At the AMSET in r²SCAN level, Sn₃GeO₅ (P2₁) (temperature: 300, carriers: holes, doping: 19) shows a mobility of holes at 300 K by AMSET of 10 cm²/(V s), a Seebeck coefficient with 10¹⁹ holes per cm³ at 300 K by AMSET of 256 μV/K and a peak power factor with holes at 300 K by AMSET of 4.6 μW/(cm K²).